DFT results

monoclinic HfO2 (P21/c), Pd on Hf's site, charge -3, spin 1/2, about C1 symmetry, nucleus: O with 4 Hf at 2.08 to 2.32 Å, 4.56 Å from the atom with the most spin; r2SCAN on HSE06 geometries (remark: in a test radical the isotropic part was over 25% off the all-electron value); ¹⁷O isotropic hyperfine coupling constant: -4.50 MHz; axial component of the ¹⁷O hyperfine tensor, (A∥ − A_iso)/2: -1.03 MHz